Simulation summary

When a freestanding (0001)-oriented film of wurtzite AlN (P63mc, 7 cation layers thick) (2×2 supercell, 3 OH⁻ added on the face P points toward and 3 H⁺ on the opposite face, 1 substitutional Lu_Al per 33 Å² in the middle layers) is calculated with r2SCAN on r2SCAN+rVV10 geometries (remark: not checked against measurements), the solution energy (taking up rock-salt LuN and giving off wurtzite AlN) is 2.060 eV per Lu.
We ran LDA on r2SCAN+rVV10 geometries on a free-standing (001) slab of monoclinic (P21/c) HfO<sub>2</sub> with 6 cation layers (2×1 cell, bare, 2 Lu_Hf + 1 V_O per 53 Å² cell, dopants in the second cation layer) (remark: not checked against measurements; includes a move of the O vacancy to the surface) and found that its energy of solution of Lu from cubic bixbyite Lu<sub>2</sub>O<sub>3</sub>, releasing monoclinic HfO<sub>2</sub> is 0.181 eV per Lu and its dopant-induced shift in the vacuum-level step ΔE<sub>vac</sub> (dopant side minus far side) is -0.99 eV.